Calculated properties

Crystal & Space group & System & Functional & Remark & Result \\
\hline
MgCdSe$_2$ & P4/mmm & - & HSE & doubtful: it includes the strain energy of another functional's geometry & formation energy per atom -0.98 eV/atom \\
ZrTaSe$_2$Te$_2$ & P$\bar{3}$m1 & - & OFR2 & - & DOS within ~0.2 eV of E$_F$ 0.479 states/eV per atom \\
Hg2MgSTe2 & I-4m2 & - & PET-MAD-S 1.6 (machine-learned potential) & - & volume per atom 31.6 Å^3/atom \\
Mg$_4$IrPtAl$_2$ & P$\bar{6}$m2 & - & HSE & - & formation energy per atom -0.71 eV/atom \\
BaSrCd$_4$O$_6$ & C2/m & - & GW (G0W0 from HSE06) & - & computed band gap E$_g$ 2.26 eV \\
Mo$_3$S$_4$Te$_2$ & P3m1 & - & vdW-DF3-opt2 & - & volume per atom 20.7 Å^3/atom \\
BiCN$_2$F & Cmcm & - & r²SCAN & without LO-TO splitting & highest-frequency Γ mode without LO–TO splitting 2047 1/cm \\
UIrSi & Pnma & +1.5% biaxial strain in the (001) plane & MACE-MPA-0 (machine-learned potential) & - & volume per atom 18.1 Å^3/atom \\
NiSiS & Pca2$_1$ & - & MS-B86bl & - & formation energy per atom -0.35 eV/atom \\
ZrTiSe$_3$Te & Cm & -2% biaxial strain parallel to (100) & rev-vdW-DF2 & - & volume per atom 24.0 Å^3/atom \\
KLiSn$_4$Br$_{10}$ & I422 & - & r²SCAN & - & harmonic average of the effective mass of holes over crystal directions 1.343 mₑ \\
CmSi2 & I41/amd & - & GGA-PBEsol & - & computed band gap E$_g$ 0.00 eV \\
TaCo & Pnma & - & vdW-DF-C09 & - & computed band gap E$_g$ 0.00 eV \\
MgCu$_2$WN$_4$ & I$\bar{4}$2m & +3% axial strain in the [100] direction & r²SCAN & - & DOS within ~0.2 eV of E$_F$ 0.675 states/eV per atom; elastic strain energy 3.004 meV/atom; σ (uniaxial, tension positive) 2.734 GPa \\
In$_4$GaP$_4$As & I$\bar{4}$m2 & - & GGA-PBEsol & - & softest optical mode frequency at q = 0 (negative if unstable) 48.11 1/cm \\
PuIn3 & P4/mmm & - & DFT-LDA & not the ground state; doubtful: it includes the strain energy of another functional's geometry & formation energy per atom -0.25 eV/atom \\